At the r²SCAN+rVV10 level, WTeSe [Cm] shows an enthalpy of formation of -0.32 eV per atom. According to r²SCAN+U, CoMn2F6 [P2_1/c] has a magnetic moment of 0.00 Bohr magnetons per atom. At the r2SCAN level, zavaritskite (BiOF) [P4/nmm] shows an ε_elec from r2SCAN of 4.59. At the r2SCAN level, Li3BiO4 [I4/mmm] shows a theoretical bandgap energy of 1.50 eV. According to r²SCAN+rVV10, RhAsTe [P2_13] has a calculated density of 8.59 g/cm³, an energy above the convex hull of competing phases of -44 meV atom⁻¹ and an E_coh of 4.37 eV per atom. Measurements on RhAsTe (pyrite-type derivative) find a density of 8.66 g/cm³ (298 K, X-ray density). According to r2SCAN, NbBi2 [C2/m] has a volume of 25.4 Å3/atom. At the r²SCAN with spin-orbit coupling in second variation level, HgMnBr4 [R-3m] shows an orbital moment mL of the most magnetic atom calculated with r²SCAN of 0.006 μB. According to PBEsol, Li5Pt2H12 [R-3m] has a magnetic moment of 0.00 Bohr magnetons per atom. At the PBE level, Rh3Be5 [I4/mmm] shows an enthalpy of formation of -0.54 eV per atom. At the r2SCAN level, Li3MnAgAs2 [I2_12_12_1] shows a maximum altermagnetic splitting ΔE_max of 0.27 eV, a mean altermagnetic spin-splitting energy ⟨ΔE⟩ of 0.050 eV and an energy gain of the most stable altermagnetic configuration over the lowest non-altermagnetic one of 16.8 meV per magnetic atom. According to r2SCAN, GdCuSi [P-6m2] has an enthalpy of formation of -0.67 eV per atom. At the HSEsol level, Fr2TlScCl6 [P21/c] shows an enthalpy of formation of -2.04 eV per atom. At the PBEsol against the same mixture level, Zr2AlN [P6_3/mmc] (compare: mixture) shows a ΔE vs. competing-phase mixture (PBEsol) of 22 meV atom⁻¹. According to r²SCAN+rVV10, Cu3InI6 [P-31m] has an enthalpy of formation of -0.32 eV per atom. According to r2SCAN, double perovskite Sr2ScIrO6 has a magnetic moment of 0.20 Bohr magnetons per atom. At the HSE06 level, TaO2Cl2 [P-1] shows a theoretical bandgap energy of 2.49 eV. At the r2SCAN level, ordered GeSe0.5S1.5 [Pc] shows a volume of 25.0 Å3/atom. According to r2SCAN, NiCuSi [P-62m] has a modulus of elasticity in shear of 56.3 GPa and a Young's modulus of elasticity of 153 GPa. According to r2SCAN, NiIrZnGa [R-3m] has an enthalpy of formation of -0.36 eV per atom. At the r2SCAN level, LiPd2GaO6 [C2/c] shows a volume of 11.4 Å3/atom. At the PBE+U level, Cd2MnUO6 [C2/c] shows a volume of 14.8 Å3/atom. At the r²SCAN+rVV10 level, pyrochlore Y2V2O7 shows a volume of 11.3 Å3/atom. At the HSE06 level, Li2CuTaSe4 [P-42m] shows a magnetic moment of 0.00 Bohr magnetons per atom. According to PBE0, BaZn(CO3)2 [R-3] has a theoretical Eg^dir of 6.76 eV, a calculated density of 4.27 g/cm³ and an energy above the convex hull of competing phases of 21 meV atom⁻¹. According to r2SCAN, Ni2HfTe2 [R-3m] has an enthalpy of formation of -0.51 eV per atom. According to r2SCAN, NbMo2Co2B5 [Cmcm] has a calculated density of 8.04 g/cm³, an energy above the convex hull of competing phases of 122 meV atom⁻¹, an E_coh of 6.20 eV per atom and a N(EF) of 0.47 per eV per atom. According to r2SCAN, NaNiSn [Cmcm] has a calculated density of 5.27 g/cm³, an E_coh of 3.09 eV per atom and a N(EF) of 0.474 per eV per atom. At the r2SCAN level, Mn4CoCuGa2 [Pmn2_1] shows a theoretical bandgap energy of 0.00 eV. At the HSE06 level, CeCd2F8 [I-42m] shows a theoretical Eg^dir of 4.34 eV. At the r2SCAN level, Np2Ti [P6/mmm] shows a calculated density of 15.25 g/cm³, an energy above the convex hull of competing phases of 15 meV atom⁻¹, an E_coh of 4.45 eV per atom and a N(EF) of 0.85 per eV per atom. According to PBE, Co2CrS6 [Pnnm] has a volume of 14.3 Å3/atom. According to r2SCAN, RbCuMnSe2 [I-4m2] has a volume of 24.0 Å3/atom.